Simulation summary

cubic tantalum monocarbide, (001) face, 11.1 Å slab by DFT (PBEsol) → average nearest-neighbour interatomic distance 2.171 Å, slab thickness d between the centres of the outermost atoms 9.035 Å, separation of the closest pair of atoms 2.095 Å
InGa2N3 (P3m1), neutral Ga-on-In antisite (site 1 of 2), 36-atom cell by DFT (PBEsol) → mean radial displacement of the defect's first coordination shell (positive outward) -0.158 Å, maximum displacement of a host atom from its unrelaxed position 0.182 Å
In2Ga2AlSbAs4 (Cm) by DFT (PBE) → atomic volume 27.1 Å³/atom
CoNi2Si6 (I4/mmm) by PET-OMAD-S (machine-learned potential) → atomic volume 12.8 Å³/atom
In2GaP3 (I-4m2) by PET-OMAD-S (machine-learned potential) → enthalpy of formation -0.25 eV/atom
Ti3V2Si3 (P63/mcm), neutral Ti-on-vanadium antisite, supercell of 32 atoms by r2SCAN meta-GGA → mean radial displacement of the defect's first coordination shell (positive outward) 0.035 Å, maximum displacement of a host atom from its unrelaxed position 0.042 Å
InGaAl2N4 (I-4), (100) face, 11.5 Å slab by SevenNet-l3i5 (machine-learned potential) → surface formation energy 2.38 J/m^2
lithium tetrafluoroaluminate (LiAlF4), film, in (110) orientation,, ≈9 Å thick, F → Cl substitution at the outermost F sites by DFT (PBEsol) → theoretical direct gap E_g,dir 5.265 eV